Computed values

[RPBE-D3//r²SCAN+rVV10] InCl3 adsorbed on the amorphous HfO2 surface carrying 6.7 OH per square nanometre, non-dissociative adsorption, θ = 0.84 nm⁻² (remark: not checked against measurements; one small patch, and a learned potential made the glass; counts from the monomer, though the vapour can be largely dimers): adsorption energy (negative if bound) = -1.72 eV
[RPBE-D3//r²SCAN+rVV10] BCl3 adsorbed on freestanding monolayer h-BN, non-dissociative adsorption, θ = 0.74 nm⁻² (remark: not checked against measurements): adsorption energy (negative if bound) = -0.31 eV
[rev-vdW-DF2] Al(CH3)2Br adsorbate on Mo(111) (remark: this method missed its lab check): adsorption energy (negative if bound) = -3.37 eV, formation energy (against Al(s), HBr(g), CH4(g) and H2(g)) = -3.21 eV
[optB88-vdW] acetone adsorbed on bare C54-TiSi2(001), non-dissociative adsorption, θ = 0.64 nm⁻² (remark: not checked against measurements; the thin slab distorts; the surface is metastable, as it has a lower form): adsorption energy (negative if bound) = -2.09 eV
[ωB97M-V//r²SCAN+rVV10] HI/α-cristobalite SiO2(101), single-silanol density 4.9 nm⁻², non-dissociative adsorption, θ = 0.61 nm⁻² (remark: the same calculation in r2SCAN+rVV10 missed its lab check): adsorption energy (negative if bound) = -0.28 eV
[r²SCAN+rVV10] COS on the hydroxylated (0001) face of alpha-phase Al2O3 bearing 15.3 bridging OH nm⁻², non-dissociative adsorption, θ = 0.73 nm⁻² (remark: not checked against measurements): adsorption energy (negative if bound) = -0.34 eV
[rev-vdW-DF2//r²SCAN+rVV10] MoO2Cl2 adsorbed on bare GaAs(110), coverage 0.74 per nm², intact (remark: the same calculation in r2SCAN+rVV10 missed its lab check): adsorption energy (negative if bound) = -1.21 eV
[RPBE-D3//r²SCAN+rVV10] HNMe2 adsorbed on Si(111), with one CH3 on each top Si atom, non-dissociative adsorption, θ = 0.87 nm⁻² (remark: not checked against measurements): adsorption energy (negative if bound) = -0.26 eV
[rev-vdW-DF2] CO2(ads) on Al3Ti(110) with Al termination (remark: this method missed its lab check): adsorption energy (negative if bound) = -0.83 eV, formation energy (against H2O(g), CH4(g) and H2(g)) = 1.16 eV
[rev-vdW-DF2//r²SCAN+rVV10] monatomic O adsorbed on the NH2- and H-covered (10-10) face of GaN (one NH2 on every outermost Ga, one H on every outermost N), at an adsorbate coverage of 1.01 per square nanometre (remark: not checked against measurements; at best metastable, as a reacted form is lower in r2SCAN+rVV10): adsorption energy (negative if bound) = -3.20 eV, adsorption energy (against half a free O2 molecule) = -0.12 eV
[RPBE-D3//r²SCAN+rVV10] ZrCl4 on fluorinated r-TiO2(110) with terminal and bridging F densities of 5.2 and 5.2 nm⁻², non-dissociative adsorption, θ = 0.87 nm⁻² (remark: not checked against measurements; depends on the slab's thickness; the surface is metastable, as it has a lower form): adsorption energy (negative if bound) = -0.22 eV
[optB88-vdW//rev-vdW-DF2] cyclo[CH2CH2CH2CH2CH2CH2]* on N/Ti-terminated TiN(100) (remark: the same calculation in rev-vdW-DF2 missed its lab check): adsorption energy (negative if bound) = -0.61 eV, formation energy (against CH4(g) and H2(g)) = 3.21 eV
[RPBE-D3//r²SCAN+rVV10] PH3 adsorbed on a bare In0.5Ga0.5As(110) slab, non-dissociative adsorption, θ = 0.69 nm⁻² (remark: the same calculation in r2SCAN+rVV10 missed its lab check; the alloy is an ordered stand-in): adsorption energy (negative if bound) = -0.60 eV
[RPBE//rev-vdW-DF2] CH3CH2CH2CH3 adsorbate on Rh(111) (remark: the same calculation in rev-vdW-DF2 missed its lab check): adsorption energy (negative if bound) = 0.38 eV, formation energy (against CH4(g) and H2(g)) = 2.77 eV
[r²SCAN+rVV10] EtCOOH adsorbed on bare α-MoO3(010), coverage 0.77 per nm², intact: adsorption energy (negative if bound) = -0.56 eV
[rev-vdW-DF2] NO adsorbed on bare Pt(111), coverage 0.94 per nm², intact (remark: the same calculation in r2SCAN+rVV10 missed its lab check): adsorption energy (negative if bound) = -2.02 eV
[HSE06-D3//r²SCAN+rVV10] SiH4 adsorbed on hydroxylated bixbyite Y2O3(111), with 3.1 bridging OH per nm², coverage 0.52 per nm², intact (remark: not checked against measurements): adsorption energy (negative if bound) = -1.04 eV
[RPBE//rev-vdW-DF2] Si2Cl6(ads) on Mo5Si3(110) with Si termination (remark: the same calculation in rev-vdW-DF2 missed its lab check): adsorption energy (negative if bound) = 0.29 eV, formation energy (against HCl(g), SiH4(g) and H2(g)) = -3.73 eV
[r²SCAN+rVV10] SiH4 adsorbed on AlN(0001) with 3/4 ML F (three F per four top Al atoms), non-dissociative adsorption, θ = 1.00 nm⁻² (remark: not checked against measurements; the slab has an unscreened polarization field; a bond of the surface opens): adsorption energy (negative if bound) = -0.84 eV
[RPBE//rev-vdW-DF2] CH3Br adsorbed on Al/Sc-terminated Al3Sc(111) (remark: the same calculation in rev-vdW-DF2 missed its lab check): adsorption energy (negative if bound) = -0.15 eV, formation energy (against CH4(g), HBr(g) and H2(g)) = 0.69 eV
[RPBE] N2H4 adsorbed on bare Cu(111), coverage 1.14 per nm², intact (remark: the same calculation in r2SCAN+rVV10 missed its lab check): adsorption energy (negative if bound) = -0.12 eV
[rev-vdW-DF2//r²SCAN+rVV10] SiMe2(NMe2)2 adsorbed on β-Si3N4(0001) with 6.0 NH2 and 6.0 NH per nm², coverage 0.67 per nm², intact (remark: not checked against measurements): adsorption energy (negative if bound) = -0.53 eV
[HSE06-D3//r²SCAN+rVV10] PH3 adsorbed on a bare MgO(100) slab, non-dissociative adsorption, θ = 0.71 nm⁻² (remark: not checked against measurements): adsorption energy (negative if bound) = -0.48 eV
[ωB97M-V//r²SCAN+rVV10] CoCp(CO)2 adsorbed on Ge(100)-(2×1), with one H on each dimer atom, non-dissociative adsorption, θ = 0.78 nm⁻² (remark: not checked against measurements): adsorption energy (negative if bound) = -0.52 eV